DFT results

Compound & Case & Functional & Remark & Fermi level above the conduction band edge [eV] \\
\hline
Si (Fd-3m) with Bi on 0.463% of the Si sites (2.3×10²⁰ cm⁻³) & periodic array of neutral dopants, at the undoped r2SCAN lattice, no spin-orbit coupling & TASK on r2SCAN geometries & not checked against measurements & 0.127 \\